Compound, Symmetry, Case, Theory, Result
BaS3, Aea2, "(100) surface, 6.8 Å film", HISS, ionization potential 5.47 eV
Ni₃PdSe₆, "R3, No. 146", "neutral Ni monovacancy (VNi) (site 2 of 3), 30-atom host supercell", TM, density of states within about 0.4 eV of the Fermi energy 0.594 states/eV per atom
(001)-oriented Pd₈Ti surface, "I4/mmm, No. 139", 5.8-Å-thick slab, r²SCAN, avg. NN distance r_NN 2.656 Å; separation of the film's two opposite outermost atomic planes 3.961 Å; shortest interatomic contact 2.605 Å
(110)-oriented Ni₃Co₂Fe₃ surface, "P4mm, No. 99", 3.4-Å-thick slab, HSE06, density of states within about 0.2 eV of the Fermi energy 0.199 states/eV per atom; spin polarisation in the vicinity of the Fermi level 0.44 %; max. atomic spin moment m_s 3.322 μB